Computed values

crystal & space group & case & method & remark & result \\
\hline
orthorhombic Co3NiB2 & Fmm2, orthorhombic & +1.5% uniaxial strain along [010] & PBE & - & longest center-to-vertex distance in the Co coordination polyhedron 2.685 Å; average Poisson strain -0.493 % \\
tetragonal Fe3Co2Ni & P4/mmm, tetragonal & -2.4% biaxial strain in the (001) plane & PBEsol & doubtful & longest center-to-vertex distance in the Co coordination polyhedron 2.867 Å \\
monoclinic PdPtCo2O4 & C2/m, monoclinic & +2% biaxial strain in the (010) plane & LDA & - & longest center-to-vertex distance in the Co coordination polyhedron 1.899 Å; lattice strain Δd/d0 of the (010) planes -1.617 % \\
monoclinic ordered CoGe0.25Si0.75 & P2_1, monoclinic & at 5 GPa & PBE & - & longest center-to-vertex distance in the Co coordination polyhedron 2.796 Å; volume change -2.297 % \\
monoclinic RuCoNi & P2_1/m, monoclinic & +1% biaxial strain in the (100) plane & PBEsol & - & longest center-to-vertex distance in the Co coordination polyhedron 2.581 Å; lattice strain Δd/d0 of the (100) planes -0.663 % \\
triclinic Co2Ir2NiCu3 & P1, triclinic & +0.8% biaxial strain in the (001) plane & PBE & - & longest center-to-vertex distance in the Co coordination polyhedron 2.740 Å; lattice strain Δd/d0 of the (001) planes -0.545 % \\
IrCo2 & C2/c & -0.75% biaxial strain in the (001) plane & PBE & - & longest center-to-vertex distance in the Co coordination polyhedron 2.602 Å; lattice strain Δd/d0 of the (001) planes 0.425 % \\
orthorhombic Lu2CoRu5B4 & Cmmm, orthorhombic & - & PBEsol & - & longest center-to-vertex distance in the Co coordination polyhedron 2.099 Å \\
RuCoNi2 & Cc & -2.4% uniaxial strain along [100] & PBE & - & longest center-to-vertex distance in the Co coordination polyhedron 2.615 Å; average Poisson strain 0.642 % \\
orthorhombic Cu2CoSnS4 & Fmm2, orthorhombic & +2% uniaxial strain along [001] & PBEsol & - & longest center-to-vertex distance in the Co coordination polyhedron 2.216 Å; average Poisson strain -0.749 % \\
Ru3Ir2Co & C2/m & -0.5% biaxial strain in the (100) plane & PBEsol & - & longest center-to-vertex distance in the Co coordination polyhedron 2.667 Å; lattice strain Δd/d0 of the (100) planes 0.284 % \\
Co6HfZr2Si6 & C2/m & +1% biaxial strain in the (100) plane & PBE & - & longest center-to-vertex distance in the Co coordination polyhedron 2.254 Å; lattice strain Δd/d0 of the (100) planes -0.770 % \\
Fe3Co3PtNi5 & Pm & -1.2% uniaxial strain along [001] & PBEsol & - & longest center-to-vertex distance in the Co coordination polyhedron 2.614 Å; average Poisson strain 0.424 % \\
monoclinic Zr2CoCu & Pm, monoclinic & -1.5% uniaxial strain along [001] & PBEsol & - & longest center-to-vertex distance in the Co coordination polyhedron 2.752 Å \\
Co5Pd3Si2Ge2 & Pmm2 & at 3 GPa & PBE & - & longest center-to-vertex distance in the Co coordination polyhedron 2.808 Å; volume change -1.586 % \\
FeCoB & Fmmm & +0.8% biaxial strain in the (100) plane & PBEsol & - & longest center-to-vertex distance in the Co coordination polyhedron 2.681 Å; lattice strain Δd/d0 of the (100) planes -0.681 % \\